DFT results

Q: What does r2SCAN+rVV10 give for the reaction Hf(NEtMe)4 → Hf(NEtMe)3* + NEtMe* (dissociative adsorption) on bare p(2×2) reconstruction of Ge(100), dimers buckled (A = 1.28 nm² per surface cell) (remark: this method missed its lab check on barriers; a lower path may exist; crowded by its periodic images)?
A: The ΔE‡ (from the adsorbed state) is 0.98 eV, the transition-state energy relative to the separated reactants is -1.80 eV, the reverse barrier is 0.34 eV and the overall activation energy, largest rise from any state to a later one is 0.98 eV.